[r²SCAN] Sb-substituted InGaZnO₄ (R3m, 11.1% of the Zn sublattice, 1.4×10²¹ cm⁻³), Ga/Zn layer-ordered crystal, periodic neutral dopants on Cs sites, pristine r2SCAN cell, no SOC (remark: not checked against measurements; another form is close in energy, and other methods may prefer it): Fermi level position with respect to the conduction band edge (EF − Ec) = 0.835 eV
[r2SCAN+rVV10] short-circuited CoSi₂/o-Hf₀.₅Zr₀.₅O₂/CoSi₂ heterostructure (polar Pca2_1 phase, Si-terminated electrodes, all layers (001)-oriented), 8 cation planes thick, ordered alloy, fluorite-type CoSi2 strained to fit the film, abrupt single-domain model, polarization counted from cubic fluorite, with 1/2 O removed and 1/2 N added for each outermost cation at its top interface, polarized away from the top interface, at the interface that the polarization points toward (remark: not checked against measurements; the electrode is strained by up to 5.1%): height of the first electrode layer above the film's outermost cations = 2.31 Å, buckling of the first electrode layer = 0.07 Å, Bader charge per unit area of the electrode half nearer the interface = 1.57 e/nm², mean Bader charge q_Bader of the film's outermost O = -1.49 e, max. height of film O above the film's terminating cation layer = 0.61 Å
[binary-encounter-Bethe (BEB) theory on G0W0 levels//ωB97X-D3(BJ)] gaseous SnMe(SiH3), name: methyl(silyl)tin (remark: not checked against measurements): Maxwellian electron-impact ionization rate coefficient at Te = 2 eV = 9.7e-16 m³/s, Maxwellian electron-impact ionization rate coefficient at Te = 3 eV = 5.8e-15 m³/s, Maxwellian electron-impact ionization rate coefficient at Te = 5 eV = 2.9e-14 m³/s, Maxwellian electron-impact ionization rate coefficient at Te = 10 eV = 1.2e-13 m³/s
[PBEsol ΔSCF on r2SCAN+rVV10 geometries] hydroxylated (1̄11) face of monoclinic-phase HfO₂ bearing 2.3 terminal and 2.3 bridging OH groups per square nanometer, C atom (in C3H8AlO2; bonded to 3 H and C; one of 2 alike) of the adsorbed product of the step O-AlMe(OiPr)* + H2O → O-Al(OH)(OiPr)* + CH4 (earlier: AlMe2(OiPr) monomer binds at O-H and loses Me as CH4), coverage 0.76 × 10¹⁴ cm⁻² (remark: not checked against measurements; the product may have lower forms): C 1s binding energy shift relative to C bonded to 3 H and C in gas-phase AlMe2(OiPr) = -0.58 eV
[GGA-PBEsol] alpha-cristobalite SiO₂ (101) surface carrying 4.9 × 10¹⁴ single silanols/cm², band of the rock of CH3 bonded to C (the 3rd highest in wavenumber of 3 such; one mode per cell) at the reacting site after the step O-H* + Mo(NtBu)2(NMe2)2 → O-Mo(NtBu)2(NMe2)* + HNMe2, A_cell = 1.6 nm² (remark: not checked against measurements; the product may have lower forms; less sure, as it couples to atoms that were held; rough, from few k-points): integrated IR absorption intensity per cell, summed over both in-plane polarisations = 3.2 km/mol
[r²SCAN] antipolar orthorhombic (Pbca) Hf0.75Zr0.25O2 with Ti on 6.25% of the cation sites, stress-free, one quasi-random Hf23Zr7Ti2O64 cell (remark: not checked against measurements): energy relative to the polar o-phase (Pca2_1) = -11.6 meV per formula unit
[PBE0-D3(BJ)/SMD//B3LYP-D4] aqueous-phase reaction of HF plus H₃PO₄ with the low-k SiCOH model cluster Si(CH₃)₂(OH)–OSiH₃ that breaks the Si–O bond, associative route in 1 M pre-associated etchant with 3 extra explicit solvent waters (remark: this method missed its lab check): effective activation Gibbs energy at 25 °C (maximum rise above the lowest preceding minimum, reactants included) = 71.5 kJ mol⁻¹, decadic logarithm of the Eyring–Polanyi rate per bond in s⁻¹ at 25 °C with the pre-formed etchant complex at 1 mol dm⁻³ = 0.3
[transition-state theory on RPBE//r2SCAN+rVV10] hydrogen-passivated Si₀.₅Ge₀.₅(100)-2×1 surface with a single H bonded to every dimer atom, etch step (*Ge)SiH3 + *Ge-H → *Ge + *Ge + SiH4(g) (SiH4 leaving, with a neighbour's H; once the site has reacted with 2 H2), Si site with initial Si-H bond lengths of 1.48, 1.48 and 1.49 Å and Si-Ge of 2.39 Å, cleavage of the 2.39 Å bond, 1.22 nm² surface cell (remark: r2SCAN+rVV10 missed its lab check on barriers; one random arrangement of the alloy): log10(k/s⁻¹) for barrier crossing at 25 °C = -5.5, log10(k/s⁻¹) for barrier crossing at 250 °C = 2.9, log10(k/s⁻¹) for barrier crossing at 600 °C = 7.4
[r2SCAN+rVV10//rev-vdW-DF2] Si₃H₈* → SiH₃SiH₂* + SiH₃* on the (111) face of NiSi, Ni/Si-terminated, with 6.9 Cl nm⁻² preadsorbed, lateral cell area: 1.16 nm² (remark: the same calculation in rev-vdW-DF2 missed its lab check on clean surfaces' barriers; it binds differently on the clean surface): ETS(covered) − ETS(clean), both relative to the gas phase = 1.65 eV
[a mean-field microkinetic model on optB88-vdW//rev-vdW-DF2 (worse than guessing on published processes)] thermal ALD of MoSi2 on Mo/Si-terminated tetragonal MoSi2(110) from Mo((CH3)3CN)2(N(CH3)2)2, then SiH3CH3, doses: 10 Pa for 2 s then 100 Pa for 10 s, with 5 s purges (remark: this model missed its lab check; growth from the precursor alone may be false; the model has no sink for the precursor's carbon, so any that stays limits growth; no growth of MoSi2, with solid C favoured; that may be false, as this functional puts deposition too far uphill): net Mo growth per cycle at 100 °C = 0.00 atoms/nm², net Si growth per cycle at 100 °C = 0.00 atoms/nm², net Mo growth per cycle at 200 °C = 0.00 atoms/nm², net Si growth per cycle at 200 °C = 0.00 atoms/nm², net Mo growth per cycle at 300 °C = 0.00 atoms/nm², net Si growth per cycle at 300 °C = 0.00 atoms/nm²
[DD-PBE0 on HSE06 geometries] 3C-SiC, Si-site Rh (RhSi), 3C polytype, charge 0, spin 1/2, about C3v symmetry, nucleus: Rh with 4 C at 1.99 to 2.03 Å, part of the defect and with the most spin (remark: transition-metal guests' couplings missed their lab check; the orbital term is left out, and may be large): ¹⁰³Rh isotropic hyperfine parameter a = 13.7 MHz, anisotropic ¹⁰³Rh hyperfine constant b (A∥ = a + 2b) = -18.9 MHz
[harmonic transition-state theory on optB88-vdW//rev-vdW-DF2] reaction Ru(chd)(CO)3* → Ru(CO)3* + chd* on Al-terminated RuAl(100) precovered with 14.9 Al per nm², 1.61 nm² cell, chd: 1,3-cyclohexadiene (remark: the same calculation in rev-vdW-DF2 missed its lab check on clean surfaces' barriers; the layer is metastable; DFT didn't follow the whole path; may be too fast, as any rise to the separated fragments isn't counted): base-10 logarithm of the reactive sticking coefficient at 300 °C = -0.2
[B3LYP-D4/C-PCM with no outer waters] aqueous-phase [WF₄(OH)(H₂O)]−, six-coordinate octahedral, total spin 1: internuclear distance between the most positively charged H and the O bonded to it = 0.973 Å, zero point energy EZP = 117.9 kJ mol⁻¹, coordination number of tungsten = 6
[r2SCAN-D4//ωB97X-D3(BJ)] gas-phase ligand exchange via proton transfer MoBr₄ + (CH₃)₂NNH₂ → Mo(CH₃N(CH₃)NH)Br₃ + HBr (remark: the same calculation in ωB97M-V missed its lab check on transition metals' reaction enthalpies): enthalpy change from reactants to products at 298 K = -9.3 kJ mol⁻¹
[HSE06 on r2SCAN geometries] amorphous In-Ga-Zn oxide (In:Ga:Zn = 3:1:1), Ga atom (bonded to 5 O; 2.43 Å from the defect) at interstitial H (charge -1; as a hydroxyl; nearest metals Ga at 2.4 Å, In at 2.5 Å, In at 2.6 Å, Ga at 2.9 Å and In at 3.1 Å) (remark: such values missed their lab check; a learned potential made the glass; it may ionize in a larger cell; metals trap two of the electrons, and in HSE06 such forms are almost never as stable as charge +1; includes a lasting rearrangement of the glass): quadrupole interaction constant C_Q of the ⁷¹Ga nucleus = 13.8 MHz
[CCSD(T)//ωB97X-D3(BJ)] gas-phase ligand exchange between Ta(CH₃)₄Cl and Al(CH₃)₃ to form Ta(CH₃)₅ and Al(CH₃)₂Cl (remark: not checked against measurements): enthalpy change from reactants to products at 298 K = 14.2 kJ mol⁻¹
[r²SCAN] 2H-MoS₂, C-W pair (CS–WMo), 2H polytype, experimental lattice constants, charge state 0 (remark: such values missed their lab check, which had only other elements): initial-state ΔBE(S 2p) vs. defect-free crystal (single atom at r = 2.3 Å from defect center) = 0.08 eV, initial-state Mo 3d core-level binding-energy shift relative to the perfect crystal, averaged over 2 atoms 2.4 Å from the defect center = -0.19 eV, initial-state S 2p core-level binding-energy shift relative to the perfect crystal, averaged over 2 atoms 2.6 Å from the defect center = -0.01 eV, initial-state S 2p core-level binding-energy shift relative to the perfect crystal, averaged over 2 atoms 3.1 Å from the defect center = -0.04 eV, initial-state Mo 3d core-level binding-energy shift relative to the perfect crystal, averaged over 2 atoms 3.3 Å from the defect center = -0.06 eV, initial-state ΔBE(S 2p) vs. defect-free crystal (single atom at r = 3.4 Å from defect center) = -0.04 eV
[r2SCAN+rVV10] a 4-layer stack of GaSe in AbbA BccB CaaC AccA stacking, sites lettered from the bottom, anions in capitals: out-of-plane distance between the interfacial atomic planes of layers 1 and 2 from the bottom = 3.309 Å, out-of-plane distance between the interfacial atomic planes of layers 2 and 3 from the bottom = 3.302 Å, out-of-plane distance between the interfacial atomic planes of layers 3 and 4 from the bottom = 3.333 Å
[HSE06-D3(BJ)//r2SCAN+rVV10] clean Ge(100)-p(2×2) with buckled dimers, reaction Ti(NMe2)3* → Ti(NMe2)2* + NMe2* (further dissociation; following Ti(NMe2)4 → Ti(NMe2)3* + NMe2*; the grafted Ti is bonded to one Ge of the surface), lateral cell area of 1.28 nm² (remark: not checked against measurements; the reference surface isn't in its lowest form): energy change of the reaction = 3.12 eV, reaction energy for forming the product at the most favourable site found = 1.33 eV
[r2SCAN ΔSCF on r2SCAN+rVV10 geometries] Al₂O₃ (amorphous, bare surface), W atom (in F5W; bonded to 5 F, and to 2 O of the surface) of reacted WF6 (split into F5W (on Al and O) and F (on Al)), coverage 0.90 × 10¹⁴ cm⁻² (remark: not checked against measurements; one small patch, and a learned potential made the glass; other products may be lower; less sure, as electrons probably drifted into a level that the hole pulls down; less sure for a transition metal in a compound): EB(W 4f7/2) − EB(W 4f7/2 of W bonded to 6 F in gas-phase WF₆) = -2.60 eV, screening term in ΔEB(W 4f7/2) relative to W bound to 6 F in WF₆(g) = -2.26 eV
[optB88-vdW//rev-vdW-DF2] reaction Rh(EtCp)(CO)2* → Rh(cyclo[C(CHCH3)CHCHCHCH])(CO)2* + H* on Rh(111) precovered with 10.2 O per nm², lateral cell area: 1.57 nm² (remark: the same calculation in rev-vdW-DF2 missed its lab check on clean surfaces' barriers; the barrier may be far too high, as the path may not begin at the reactant's lowest pose): activation barrier relative to the adsorbed reactant = 1.49 eV, ETS relative to the gas-phase reactant = -1.02 eV, ETS(covered) − ETS(clean), both relative to the gas phase = 1.78 eV
[harmonic transition-state theory on rev-vdW-DF2] the reaction Si2H6* → SiH3SiH2* + H* on Si-terminated NbSi2(10-12) precovered with 9.1 Cl per nm², 1.53 nm² cell (remark: this method missed its lab check on clean surfaces' barriers; the layer has a lower arrangement that the search missed; the surface itself rearranges; counts from the reactant's rearranged layer; the top may be too high, as its layer is in a higher form than the reactant's; the search may have missed a lower arrangement of the layer; may include a further rebuilding of the surface; the barrier may be far too high, as the top wasn't joined to the reactant; getting through the layer probably has a higher barrier; no saddle, as the path falls straight to the products): log₁₀ of the reaction probability per gas-surface collision at 300 °C, without blocking by the layer = -10.0
[r2SCAN+rVV10] Hf(NEtMe)4 adsorbed on bare Ta(110), coverage 0.81 per nm², intact: length of the shortest adsorbate-to-surface C-Ta bond = 2.80 Å, length of the shortest adsorbate-to-surface N-Ta bond = 2.26 Å, length of the shortest adsorbate-to-surface H-Ta bond = 2.27 Å, largest Hf-N bond length change upon adsorption = 0.150 Å, largest C-N bond length change upon adsorption = 0.047 Å, largest C-H bond length change upon adsorption = 0.031 Å
[rev-vdW-DF2//r2SCAN+rVV10] clean GaN (101̄0), neutral Sb atom on N's site, lateral cell area of 1.32 nm² (remark: r2SCAN+rVV10 missed its lab check; includes a rearrangement of the surface): E_seg(6→2), negative = favourable = -3.77 eV, segregation energy from the 6th to the 3rd atomic layer, negative if favorable = -0.74 eV
[RPBE ΔSCF on r2SCAN+rVV10 geometries] (111)-oriented CoSi₂ with a bare surface ending in the atomic planes Si, Co, Si, C atom (in CH3; bonded to 3 H, and to Si of the surface) of reacted AlMeCl2 (split into AlCl2 (on Co) and CH3 (on Si)), coverage 0.91 × 10¹⁴ cm⁻² (remark: not checked against measurements; other products may be lower): core-level C 1s binding-energy shift (relative to C bonded to 3 H and Al in gaseous AlMeCl2, after adding the adsorbate-free surface's work function) = -2.21 eV
[LAK with a full core hole on r2SCAN geometries] non-crystalline In–Ga–Zn oxide with [In]:[Ga]:[Zn] = 3:1:2, O atom (of a hydroxyl; neighbours In at 2.14 Å (which has 6 O), In at 2.31 Å (6 O), In at 2.46 Å (6 O); H at 0.977 Å; 0.98 Å from the defect) at interstitial H (charge +1; as a hydroxyl; nearest metals In at 2.6 Å, In at 2.7 Å, In at 2.8 Å, Ga at 2.8 Å and In at 2.9 Å) (remark: such values missed their lab check; a learned potential made the glass): O K-edge onset energy relative to that of the same atom in the defect-free cell = 2.19 eV, E_centroid(with defect) − E_centroid(without defect) for the same atom's O K-edge absorption = 1.11 eV
[PBEsol on r2SCAN geometries] Ni-site Au in amorphous Ni₆₀Nb₄₀, unweighted average over sites (remark: not checked against measurements; a learned potential made the glass; only 2 sites gave a value; sites were chosen for an easy hop of the host's atom): defect-pair binding energy with a neighbouring V_Ni (positive: attractive, negative: repulsive) = 0.27 eV, energy barrier for hopping into an adjacent Ni vacancy = 0.20 eV
[r²SCAN] amorphous indium-zinc oxide (5:1 In:Zn), O atom (bonded to 2 In and 2 Zn; 3.44 Å from the defect) at an O vacancy holding one H (charge +1; as H on metal; the missing O was bonded to 2 In and 2 Zn; nearest metals Zn at 1.9 Å, In at 2.2 Å, In at 2.3 Å, Zn at 2.7 Å and In at 3.8 Å) (remark: not checked against measurements; a learned potential made the glass; without the cell's charged background, about 0.2 eV higher per unit of positive charge; with the core hole its sign may differ): initial-state O 1s core-level binding energy shift relative to the O average in the defect-free film = 0.72 eV, initial-state O 1s core-level binding energy shift relative to the same atom in the defect-free structure = 0.13 eV
[harmonic transition-state theory on RPBE//rev-vdW-DF2] the reaction AlI3* + CuI* → AlI4* + Cu* on Al/Cu-terminated η2-CuAl(001) (axes b < c < a) (remark: only an estimate, as no saddle converged; further bonds break past the saddle): log10 of the forward rate constant in s⁻¹ at 200 °C, per site at unit coverages = -0.1, log10 of the forward rate constant in s⁻¹ at 300 °C, per site at unit coverages = 2.1, log10 of the forward rate constant in s⁻¹ at 400 °C, per site at unit coverages = 3.7, log10 kb (s⁻¹ per site, unit coverages) at 300 °C = 7.8
[rev-vdW-DF2] dissociation of adsorbed CH₃CH₂OH into adsorbed CH₂CH₂OH and H on CH₃-precovered Ru(0001) (5.9 CH₃ per nm²), lateral cell area: 1.02 nm² (remark: this method missed its lab check on clean surfaces' barriers; it binds differently on the clean surface): ETS(covered) − ETS(clean), both relative to the gas phase = 0.55 eV
[optB86b-vdW] MoSSe (S-Mo-Se upward) atop MoSSe (Se-Mo-S upward) in the stacking halfway from AbA BcB to AbA CaC, εxx = εyy = -4%, atomic planes listed from the bottom, A/B/C for anions and a/b/c for cations (remark: not checked against measurements; sensitive to the choice of valence shells): total energy minus that of the AbA BcB stacking sequence = 14.33 meV per unit cell, interlayer separation measured between the facing planes of atoms = 3.173 Å
[optB86b-vdW on r2SCAN geometries] trigonal Ta₂N (P3̄1m), Ca diffusion via vacancies, on the Ta sublattice, in a pair with one Ta vacancy (remark: not checked against measurements; activation energies built on it missed their lab check): Em in the (001) plane = 3.78 eV, upper bound on the 3D migration barrier = 4.29 eV, peak energy of the highest impurity–vacancy exchange step, measured from the most strongly bound impurity–vacancy pair = 2.05 eV